ZrMnRh2 (Fm-3m), (110) surface, 6.6 Å film
functional: r2SCAN
net magnetic moment: 1.10 μB per atom

IrCo (P-6m2), (11-20) slab, slab thickness = 7.9 Å
functional: LDA
net magnetic moment: 0.89 μB per atom

CrCo4 (I4/m), (110) slab, slab thickness = 7.7 Å
functional: r2SCAN
net magnetic moment: 1.95 μB per atom

Zr3Co2Au (P4/mmm)
functional: HSE06
net magnetic moment: 0.44 μB per atom

VTe5 (Cmcm)
functional: PBEsol
net magnetic moment: 0.16 μB per atom

karelianite (divanadium trioxide), (10-11) slab, slab thickness = 4.0 Å
functional: HSE12
net magnetic moment: 0.40 μB per atom

HfIrCoIn (F-43m), (110) surface, 4.5 Å film
functional: HSE06
net magnetic moment: 0.21 μB per atom

VRh8, slab cut parallel to the (100) plane, slab thickness ca. 8 Å, Miller indices {110} in the underlying cubic lattice, Ni substitution at the outermost Rh positions
functional: LDA
net magnetic moment: 0.01 μB per atom

GeCr2VSe2S4 (P1)
functional: r2SCAN
net magnetic moment: 0.75 μB per atom

LiRaFeF6 (P312), (11-20) slab, slab thickness = 10.6 Å
functional: EV93
net magnetic moment: 0.56 μB per atom

MoFe2B4 (Immm), (001) slab, slab thickness = 12.5 Å
functional: PBEsol
net magnetic moment: 0.32 μB per atom

TmHg (Pm-3m), (110) slab, slab thickness = 7.8 Å
functional: PBEsol
net magnetic moment: 0.63 μB per atom

Cr2Rh3Pt4 (C2/m), (001) slab, slab thickness = 15.3 Å
functional: r2SCAN
remark: not the ground state; doubtful
net magnetic moment: 0.34 μB per atom

ScGa2CrO6 (R3)
functional: HSE06
net magnetic moment: 0.30 μB per atom

FeZn2 (I4/mmm), (110) slab, slab thickness = 5.5 Å
functional: PBEsol
net magnetic moment: 0.77 μB per atom

MnS2 (manganese disulphide) (R-3m), freestanding sheet, 3 ML
functional: HSE06
net magnetic moment: 1.00 μB per atom

Sr2CoWO6 (I4/m), (100) surface, 11.0 Å film
functional: HISS
remark: not the ground state
net magnetic moment: 0.30 μB per atom

RhCo3Pt, (11-20) film, about 8 Å thick, with Ni for the outermost Rh
functional: HISS
net magnetic moment: 1.49 μB per atom

Ti2Rh3, (001) film, about 8 Å thick, with Co for the outermost Rh
functional: LDA
net magnetic moment: 0.00 μB per atom

CrPdP (P-62m), (10-10) slab, slab thickness = 10.9 Å
functional: HSE06
net magnetic moment: 1.09 μB per atom

HfTi2VO8 (Immm), (001) slab, slab thickness = 9.9 Å
functional: HISS
net magnetic moment: 0.08 μB per atom

Na2CrF4 (P21/c), (010) slab, slab thickness = 18.7 Å
functional: vdW-DF-C09
net magnetic moment: 0.57 μB per atom

MgCo3Al2, slab cut parallel to the (110) plane, ~8 Å thick
functional: PBEsol
net magnetic moment: 0.26 μB per atom

RuCo2GeSi2 (P4mm), (110) surface, 8.1 Å film
functional: r2SCAN
net magnetic moment: 0.24 μB per atom

Cr4FeAl6 (Immm)
functional: r2SCAN
remark: not the ground state
net magnetic moment: 1.20 μB per atom

Cs2Rb2RhO4 (Cm)
functional: SCAN
net magnetic moment: 0.33 μB per atom

Fe2Al, slab cut parallel to the (0001) plane, slab thickness ca. 10 Å, Miller indices {111} in the underlying cubic lattice, Co substitution at the outermost Fe positions
functional: PBEsol
net magnetic moment: 1.22 μB per atom

SnTaVS6 (Cm)
functional: rev-vdW-DF2
net magnetic moment: 0.10 μB per atom

KEuPdO3 (C2/m), (100) slab, slab thickness = 6.3 Å
functional: r2SCAN
net magnetic moment: 1.00 μB per atom

Co2PtNi6 (C2/m)
functional: r2SCAN
net magnetic moment: 0.96 μB per atom

U2AsN2 (P-3m1)
functional: optB86b-vdW+SOC
net magnetic moment: 0.41 μB per atom

PaCl4 (protactinium(IV) chloride) (I41/amd)
functional: mTASK
net magnetic moment: 0.20 μB per atom